YFe₈Al₄ [I4/mmm] by DFT (r2SCAN) → 4d orbital population per Y atom (occupied states) 2.4, yttrium 4d band centre (filled states only, Fermi level at zero) -2.31 eV, 3d orbital population per Fe atom (occupied states) 6.7, iron 3d band centre (filled states only, Fermi level at zero) -2.59 eV, 3p orbital population per Al atom (occupied states) 2.5, aluminum 3p band centre (filled states only, Fermi level at zero) -3.53 eV
Ag₂AuGa₂ [C2/c] by DFT (r2SCAN) → 4p orbital population per Ga atom (occupied states) 2.3, gallium 4p band centre (filled states only, Fermi level at zero) -3.82 eV
TiRhIr₄ [Cmmm] by DFT (r2SCAN) → 3d orbital population per Ti atom (occupied states) 2.8, titanium 3d band centre (filled states only, Fermi level at zero) -2.58 eV, 4d orbital population per Rh atom (occupied states) 8.2, rhodium 4d band centre (filled states only, Fermi level at zero) -3.16 eV, 5d orbital population per Ir atom (occupied states) 7.9, iridium 5d band centre (filled states only, Fermi level at zero) -3.51 eV
Sr₂Mn₂SnO₈ [C2/m] by r2SCAN+U → 2p orbital population per O atom (occupied states) 5.0, occupied O 2p band center relative to the valence band maximum -2.31 eV